First-principles data

[r2SCAN+rVV10] (101) surface of α-cristobalite SiO₂ with 4.9 Q³ silanols per nm², reaction Mg-O-H* + SiMe3(NMe2) → Mg-O-SiMe3* + HNMe2 (next cycle's ligand exchange; following O-H* + MgCp2 → O-Mg(C5H5)* + CpH and then O-Mg(C5H5)* + H2O → O-Mg(OH)* + CpH; the grafted Mg is bonded to two O and one OH of the surface), 1.63 nm² cell (remark: the reference surface relaxed to a lower form; the starting fragment isn't quite the equation's): zero-point vibrational energy (ZPVE) correction to the adsorption energy prior to reaction = -0.02 eV
[r2SCAN+rVV10] clean (110) surface of GaAs, reaction Ga(C2H5)3(g) → Ga(C2H5)2* + C2H5* (dissociative adsorption; Ga(C2H5)2 goes to the As atom and C2H5 to the Ga atom) at two bonded surface atoms (bare Ga and bare As), 1.35 nm² cell: ZPE contribution to the adsorption energy of the precursor state before reaction = 0.00 eV, ZPE correction to the reaction energy, separated reactants → product = 0.01 eV
[r2SCAN+rVV10] hydroxylated wurtzite ZnO(10-10), with 3.0 terminal OH, 3.0 bridging OH and 3.0 H2O per nm², reaction O-H* + SiCl4 → O-SiCl3* + HCl (first ligand exchange), 1.34 nm² cell: ZPE contribution to the adsorption energy of the precursor state before reaction = 0.02 eV
[r2SCAN+rVV10] bare m-WO₃(001) surface, etch step *W + *OH + HCl(g) → *W-Cl + H2O(g) (HCl turning OH into H2O; once the site has reacted with 1 HCl), 1.08 nm² cell: zero-point energy contribution to the adsorption energy prior to reaction = 0.06 eV, zero-point energy correction to the reaction energy, from separated reactants to separated products = 0.09 eV
[r2SCAN+rVV10] clean (110) surface of GaAs, reaction AsH3(g) → AsH2* + H* (dissociative adsorption; AsH2 goes to the Ga atom and H to the P atom) at two bonded surface atoms (bare Ga and bare P), 1.35 nm² cell: ZPE contribution to the adsorption energy of the precursor state before reaction = 0.06 eV, ZPE correction to the reaction energy, separated reactants → product = 0.06 eV
[r2SCAN+rVV10] hydroxylated rutile-SnO₂(110) carrying 4.7 terminal OH nm⁻² and 4.7 bridging OH nm⁻², reaction O-H* + Sn(NEtMe)4 → O-Sn(NEtMe)3* + HNEtMe (first ligand exchange), 1.29 nm² cell (remark: other bonds change too; sensitive to the slab's thickness): ZPE contribution to the adsorption energy of the precursor state before reaction = 0.02 eV, zero-point energy correction to the reaction energy from the separated reactants to the separated products = 0.04 eV
[r2SCAN+rVV10] hydroxylated β-Ga₂O₃(010) surface (5.8 terminal OH nm⁻², 5.8 bridging OH nm⁻²), reaction O-H* + In(acac)3 → O-In(acac)2* + Hacac (first ligand exchange), 1.37 nm² cell (remark: a bond of the adsorbed molecule has already changed): ZPE contribution to the adsorption energy of the precursor state before reaction = 0.02 eV
[r2SCAN+rVV10] hydroxyl-covered α-Al₂O₃(0001) surface bearing 15.3 bridging OH groups nm⁻², reaction O-AlMe(OiPr)* + O3 → O-Al(OiPr)(OOOMe)* (oxidant's insertion; following O-H* + AlMe2(OiPr) → O-AlMe(OiPr)* + CH4; the grafted Al is bonded to one O and one OH of the surface), 1.37 nm² cell: ZPE contribution to the adsorption energy of the precursor state before reaction = 0.03 eV
[r2SCAN+rVV10] bare InAs(110), etch step *InF + F2(g) → *InF-F + F (on 1 As), where F is shared with In (F2 splitting its F-F bond; once the site has reacted with 1 F2), 1.57 nm² cell: zero-point energy contribution to the adsorption energy prior to reaction = 0.02 eV, ZPE correction to the reaction energy (separated reactants → product) = 0.03 eV
[r2SCAN+rVV10] β-Si₃N₄(0001) with NH₂ and NH coverages of 6.0 and 6.0 nm⁻², etch step (*N)2(*NH)Si(SH) + HCl(g) → (*N)2(*NH)SiCl + H2S(g) (HCl replacing SH), 1.50 nm² cell (remark: a proton is already shared or passed in the adsorbed state): zero-point contribution to the adsorption energy of the reactant = 0.15 eV
[r2SCAN+rVV10] ZnF₂(110) + 1 ZnF₂ unit, ligand transfer F* + TiCl4 → Cl* + TiFCl3, which hands Cl to the added Zn atom (originally bonded to 5 F), 1.65 nm² cell: zero-point energy contribution to the adsorption energy prior to reaction = 0.02 eV
[r2SCAN+rVV10] hydroxylated m-HfO₂(1̄11) with 2.3 terminal and 2.3 bridging OH per nm², reaction O-H* + BH3 → O-BH2* + H2 (first ligand exchange), 1.31 nm² cell: zero-point vibrational energy (ZPVE) correction to the adsorption energy prior to reaction = 0.16 eV
[r2SCAN+rVV10] (001) surface of SnF₄, ligand transfer F* + Hacac → acac* + HF, which hands acac to a top Sn atom (originally bonded to 6 F), 1.65 nm² cell: zero-point energy contribution to the adsorption energy prior to reaction = 0.04 eV, zero-point energy correction to the reaction energy, from separated reactants to separated products = -0.09 eV